Computed values

At the r²SCAN+rVV10 level, monoclinic (P21/c) ZrO2 with Mn on 6.25% of the cation sites and compensating vacancies on 3.12% of the O sites (stress-free, one quasi-random Zr30Mn2O62 cell) shows an average Born effective charge of Mn of 2.44 e, an average Born effective charge of Zr of 5.26 e and an average Born effective charge of O of -2.62 e.
According to r²SCAN+rVV10 with PBEsol's Born charges and ε∞, the rock-salt polymorph of MgO (film orientation: (111), biaxial strain: +1%, SG: R3̄m, axes: pseudocubic a ≤ b ≤ c, T: 0 K, single domain, constant strain) (remark: not checked against measurements; r2SCAN+rVV10 misses the rise in permittivity seen in real (Be,Mg)O films) has a large-signal out-of-plane permittivity over ±1 MV/cm of 9.90, a through-thickness polarization induced by a 1 MV/cm field of 0.79 μC/cm² and an ESD (1 MV/cm, field normal to film) of 0.39 J/cm³.